Calculated properties

Task: estimate the binary-encounter-Bethe (BEB) theory on Hartree-Fock orbitals with an ωB97M-V threshold result for gaseous SnI (name: tin monoiodide) (remark: this method missed its lab check).
Answer: peak total electron-impact ionization cross section 10.6 Å²

Task: estimate the r²SCAN result for θ-CuAl2 with Ta substituted on Al sites at the (112)[1-10] symmetric tilt grain boundary (segregation site: most open Al, boundary area per solute atom = 0.83 nm²) (remark: not checked against measurements).
Answer: segregation energy from a substitutional site in bulk CuAl2 (negative if bound) -0.02 eV